Calculated properties

| Formula | System | Theory | Remark | Interatomic distance between bonded C and H atoms [Å] | Shortest C-N bond distance [Å] | Longest C–N bond length [Å] | Height above the topmost non-hydrogen atom of the adsorbate-free surface [Å] |
|---|---|---|---|---|---|---|---|
| OH- and H-passivated Si(100)-2×1 (one of each per dimer, OH lining one side of the row and H the other) | C atom (in a molecule with no bond to the surface; bonded to H and 2 N) of intact adsorbed imidazole, adsorbed at an areal density of 0.85/nm² | r²SCAN+rVV10 | the surface is metastable, as it has a lower form | 1.08 | 1.32 | 1.35 | 1.1 |